Relaxed structures from a DFT study of the gas-phase oxidative addition RuH2(PF3)3 + HI → RuH3I(PF3)3

They can include metastable forms and fragments. Learned potentials proposed many of the starting structures.

A free molecule (9 F, 3 H, 1 I, 3 P and 1 Ru atoms, singlet), relaxed in ωB97X-D3(BJ):
17
pbc="F F F"
Ru 0.234 0.236 0.148
F -1.091 2.18 -1.972
P 0.251 1.54 -1.52
F 1.119 2.823 -1.492
F 0.715 0.979 -2.893
F -3.013 -0.023 0.564
P -1.664 -0.053 1.343
F -2.003 0.989 2.435
F -1.883 -1.361 2.147
F 2.569 -2.078 0.098
P 1.043 -1.866 -0.048
F 0.529 -2.988 0.892
F 0.837 -2.586 -1.414
H -0.722 -0.322 -0.99
H -0.052 1.801 0.517
H 1.728 0.612 -0.394
I 1.402 0.117 2.579

The reactants' complex (9 F, 3 H, 1 I, 3 P and 1 Ru atoms, singlet), relaxed in ωB97X-D3(BJ):
17
pbc="F F F"
Ru 0.289 -0.015 -0.216
F -2.875 0.63 0.311
P -1.603 -0.052 0.912
F -2.263 -1.421 1.276
F -1.684 0.598 2.345
F 0.827 2.955 -1.461
P -0.087 1.688 -1.551
F 0.057 1.421 -3.078
F -1.468 2.42 -1.6
F 1.441 -2.907 -1
P 1.041 -2.032 0.223
F 0.169 -3.097 0.963
F 2.353 -2.207 1.059
H -0.453 -0.802 -1.378
H 1.624 -0.06 -1.175
I 1.817 1.306 1.567
H 0.816 1.574 2.803
